Calculated properties

We ran HSE06 on vacant O site near the boundary between non-crystalline HfO2 and non-crystalline Al2O3 (layer: amorphous Al2O3, distance from interface 1: 5.0 Å, bonded atoms: 3 Al) (remark: one site in one model) and found that its net spin moment (charge state +2) is 0.00 μB and its shortest distance across the vacancy, Al-Al (charge state +2) is 3.49 Å.